Computed values

[RPBE] single In atom adsorbed on Ni(100): distance to the closest Ni atom at the transition state for the easiest surface hop = 2.64 angstrom, saddle-point height over the outermost atom of the clean surface, lowest-energy hopping path = 2.29 angstrom, net Bader charge at the saddle point of the lowest-energy hopping path = 0.38 e, magnitude of the Hirshfeld atomic spin population N↑ − N↓ of the adatom at the easiest hop's saddle point = 0.11 μ_B
[HSE06 ΔSCF on r2SCAN+rVV10 geometries] fluorinated anatase TiO₂(101), with 5.2 terminal F and 5.2 bridging F per nm², C atom (bonded to H and 2 C) of intact adsorbed acetylacetone (enol), θ = 0.86 nm⁻² (remark: not checked against measurements; a bond of the surface opens): C 1s binding energy shift relative to C bonded to H and 2 C in gas-phase acetylacetone = 1.31 eV
[ωB97M-V/C-PCM//B3LYP-D4] the aqueous cleavage of the Si-O bond of Si(C2H5)(OH)2-OSiH3 (a cluster model of a low-k film or a silane's monolayer) by water (helped by H3PO4), 3 further explicit waters, etchant at 1 mol/L, associative path (remark: this method missed its lab check): G_rel of the product complex (25 °C, reference: infinitely separated reactants) = 35.9 kJ/mol
[PBEsol on HSE06 geometries] β-Ga2O3 (C2/m), C on O's site next to Zn on Ga's site, charge 0, spin 1/2, on the Ga site with 4 O at a mean 1.84 Å and the O site with 3 Ga at a mean 1.87 Å, about C1 symmetry, nucleus: O with 1 Zn at 1.95 Å and 3 Ga at 1.97 to 2.02 Å, 2.92 Å from the atom with the most spin: isotropic hyperfine parameter a for ¹⁷O = -12.7 MHz, electron–nuclear dipolar coupling constant T for ¹⁷O (A∥ = A_iso + 2T) = -6.78 MHz, ¹⁷O quadrupolar coupling constant CQ = -0.50 MHz, spin density integrated over the atom's Voronoi cell = 0.041 electrons